1. Ir growth on Ir(211) by thermal ALD with alternating Ir(CH2CHCHCH2)Cp and O2 pulses, doses: 10 Pa for 2 s then 100 Pa for 10 s, with 5 s purges: a mean-field microkinetic model on RPBE//rev-vdW-DF2 (worse than guessing on published processes) (remark: this model missed its lab check; every site acts as a step edge in the model; the precursor already loosens a ligand as it lands; the model has no sink for the precursor's carbon, so any that stays limits growth; crowding rests on a rough rule; etching; that may be false, as this functional puts deposition too far uphill; etching may be this functional's error) net GPC (Ir, 300 °C) -4600 atoms/nm², net GPC (Ir, 400 °C) -23000 atoms/nm²